Simulation summary

Within LDA, the (010) surface of KCNSe (P21/c) (7.5 Å film) (remark: doubtful: it includes the strain energy of another functional's geometry) is found to have a surface formation energy of 0.1 J/m^2. Within HSE06, the (010) surface of orthorhombic ordered LaGa₀.₅Al₂.₅ (Amm2, orthorhombic) (film 16.5 angstroms in thickness) is found to have a vacuum work function of 3.5 eV. A neutral Ru-on-La antisite defect (Ru_La) in tetragonal Ge2 La1 Ru2 Sr1 (P4mm, tetragonal) (24 atoms per supercell) was studied in LDA, where its DOS within ~0.4 eV of E_F equals 0.783 states/eV per atom. Within LDA, Sc6P3As2Sb (C2/m) is found to have a DOS within ~0.4 eV of E_F of 0.184 states/eV per atom. Within PBEsol, orthorhombic Cd1 Ga1 Y1 (Cmcm, orthorhombic) is found to have a mean atomic volume of 22 Å³ per atom. Within rVV10, SnZnTe2 (P63mc) is found to have a formation energy of -0.2 eV atom⁻¹. Within r²SCAN+D3(BJ), neutral interstitial N (Nᵢ) in monoclinic Ga1 La2 Pt1 (P2₁/m, monoclinic) (32 atoms per supercell) is found to have a DOS within ~0.4 eV of E_F of 0.816 states/eV per atom. HfTe3Se (Ama2) was studied in HSE06, where its formation energy equals -0.7 eV atom⁻¹. Sn substituting for Ge in Sr3GeO5 (I4/mcm) (1 in 4) was studied in r²SCAN+D3(BJ)-ATM, where its computed largest gap near E_F equals 2.643 eV and its computed energy of the lowest unoccupied state relative to the highest occupied state equals 2.643 eV. Within HSE06, monoclinic In3 La2 Rh2 (C2/m, monoclinic) is found to have a computed electronic band gap of 0.0 eV. monoclinic Au1 Mg8 Rh2 (C2/m, monoclinic) was studied in LDA, where its DOS within ~0.4 eV of E_F equals 0.352 states/eV per atom. Na substituting for Ca (11-fold site) in Ca3SiO (Imma) (1 in 18) was studied in vdW-DF3-opt1, where its substitutional energy equals 1.3 eV. Within PBEsol0, a neutral Ga-on-In antisite (next to 4 As) in In2Ga5As6Sb (R3m) (42-atom cell) is found to have a computed largest gap near E_F of 0.765 eV and a computed energy of the lowest unoccupied state relative to the highest occupied state of 0.765 eV. Within r²SCAN+D3(BJ)+SOC, trigonal Ga1 In2 N1 Sb2 (P3m1, trigonal) (remark: doubtful: it includes the strain energy of another functional's geometry) is found to have a formation energy of 0.1 eV atom⁻¹. A neutral Pd monovacancy (V_Pd) (next to 8 Pd and 4 Pt) in tetragonal Pd3 Pt2 (I4/mmm, tetragonal) (25 atoms per supercell) was studied in r2SCAN, where its mean radial displacement of the defect's first coordination shell (positive outward) equals -0.054 Å and its maximum host-atom displacement Δr_max equals 0.074 Å. Within r2SCAN, Cd5SSe4 (I-4m2) is found to have a formation energy of -0.8 eV atom⁻¹.